Simulation summary

crystal  symmetry  system  lab value  functional  remark  result
Nb4AlC3  P63/mmc  Zn substituting for Al, 25% Zn  -  GGA-PBE  doubtful: the average over energy may be far from the value at the Fermi level itself, and can even change the other way  average DOS within approximately ±0.4 eV of the Fermi level 0.298 states/eV per atom
VO₂  -  film with its surfaces parallel to the (100) planes, about 9 Å thick, with sulfur in place of the outermost oxygen  -  GGA-PBE  -  net magnetic moment μ 0.33 Bohr magnetons per atom
CdI2-type HfS₂  -  -  bulk modulus 31.9 GPa  PBE+D3(BJ)  -  bulk modulus B_0 39 GPa
GeSiP₂(010)  Cm  d_slab = 3.5 Å  -  LDA  doubtful: it includes the strain energy of another functional's geometry  γ_surf 0.81 J/m²